crystal; case; theory; remark; result
transition state of the gas-phase abstraction MoH2(EtCp)2 + CH3 → MoH2(cyclo[C(CH2CH2)CHCHCHCH])(EtCp) + CH4; reaction path with spin multiplicity 2; ωB97X-D3(BJ); -; "d(C–H) of the breaking bond 1.33 Å; bond order (Mayer) of the C–H bond undergoing cleavage 0.52; d(C–H) of the forming bond 1.36 Å; Mayer bond order (MBO) of the C–H bond being formed 0.54"
complex between the products Zn(CH2)(CH3) and OH of the gas-phase Zn(CH3)2 + O abstraction reaction; triplet spin state; ωB97X-D3(BJ); a structure keeps a stray imaginary mode; "distance between the C and H atoms whose bond is broken in the reaction 4.15 Å; C-H MBO (bond broken on reaction) 0.00; d(O–H) for the bond formed by the reaction 0.96 Å; O-H Mayer bond order (bond formed by the reaction) 0.96"